Calculated properties

Compound & Symmetry & observed & Functional & Remark & Formation energy [eV per atom] \\
\hline
orthorhombic Cl2 H5 N1 & #44 & - & LDA & - & -0.82 \\
monoclinic Br6 Ti1 Tl2 & #12 & - & HSE06 & - & -1.24 \\
monoclinic Ge3 Pt2 Zr1 & #6 & - & MS-PBEl & doubtful: it includes the strain energy of another functional's geometry & -0.45 \\
monoclinic Ag1 Au1 Ni10 & #12 & - & vdW-DF-cx & doubtful: it includes the strain energy of another functional's geometry & 0.11 \\
tetragonal Cr1 H5 K2 & #123 & - & RPA@r2SCAN & not the ground state & -0.19 \\
rhombohedral As4 Ir4 S1 Se3 & #146 & - & PET-OMAD-S (machine-learned potential) & - & -0.55 \\
Ta2SiGe3 & C2 & - & MACE-MPA-0 (machine-learned potential) & - & -0.28 \\
Ti2Si & Immm & - & PET-OMAD-S (machine-learned potential) & doubtful: it relaxed to a cell whose proportions differ from the given one's by over 8% & -0.55 \\
BaScCuSe3 & Cmcm & - & vdW-DF2 & doubtful: it includes the strain energy of another functional's geometry & -1.57 \\
AgZn2AlS4 & I-42m & - & r2SCAN+D3(BJ) & - & -0.98 \\
rhombohedral Ag2 Cd1 Cl6 Ge1 & #146 & - & r2SCAN+rVV10+SOC & - & -0.94 \\
orthorhombic Cu2 S2 Si1 Te2 Zn1 & #42 & - & SCAN & doubtful: it includes the strain energy of another functional's geometry & -0.36 \\
CaCo2O6 & P-31m & - & HSE06 & - & -1.09 \\
monoclinic Pd10 Ta1 Zr1 & #12 & - & PET-OMat-S (machine-learned potential) & - & -0.52 \\
rhombohedral Ag2 Ba1 Mg1 & #166 & - & SOGGA & - & -0.19 \\
hexagonal B4 Mo1 Si1 & #191 & - & rSCAN & - & 0.20 \\
hexagonal Pt3 Rh1 & #194 & - & PBEsol & - & 0.06 \\
trigonal Al1 As2 Ga5 N4 & #156 & - & PET-OMat-S (machine-learned potential) & - & -0.26 \\
hexagonal Ba1 Sr1 & #187 & - & PBEsol & - & 0.01 \\
monoclinic Be1 Mg2 Te3 & #9 & - & r2SCAN-L & - & -0.79 \\
Fe4PtNi & Cmmm & - & HSE06 & - & -0.27 \\
orthorhombic strontium chloride & #62 & SrCl2 (cubic, Fm-3m): formation enthalpy -828.9 kJ/mol (298 K) & LDA & - & -2.88 \\
hexagonal Hf1 N1 Sc1 & #187 & - & PET-OMAD-S (machine-learned potential) & - & -1.37 \\
rhombohedral As1 I1 Mg1 Sr1 & #166 & - & r2SCAN+rVV10 & doubtful: it includes the strain energy of another functional's geometry & -1.53 \\
tetragonal Al1 Cu2 Rh1 & #99 & - & r2SCAN+rVV10 & - & -0.40 \\
rhombohedral Hg1 O3 Zn2 & #166 & - & r2SCAN+D3(BJ)-ATM & - & -1.16 \\
CuAu-type copper indium diselenide & - & CuInSe2 (I-42d): formation enthalpy -200 kJ/mol & N12 & - & -0.38 \\
cubic Ir1 Ti1 Zn2 & #216 & - & vdW-DF & - & -0.49 \\
orthorhombic Co1 Ge2 Ni1 & #26 & - & PET-OMat-S (machine-learned potential) & - & -0.26 \\
tetragonal Al3 Cu1 Ni4 & #123 & - & TM & doubtful: it includes the strain energy of another functional's geometry & -0.50 \\
monoclinic H1 S1 Se1 Y1 & #6 & - & rVV10 & - & -1.31 \\
tetragonal Pd3 Ti4 W1 & #123 & - & WC & doubtful: it includes the strain energy of another functional's geometry & -0.43 \\